Calculated properties

Within PBEsol, diffusion of the interstitial B along the Σ11 (113)[1-10] symmetric tilt grain boundary in fluorite CoSi2 (remark: not checked against measurements; the defect's lowest form includes an antisite, and might come apart; some host atoms leave their sites in the lowest form) is found to have an energy change on moving the defect from bulk CoSi2 to the boundary (negative if energetically favourable) of 0.03 eV.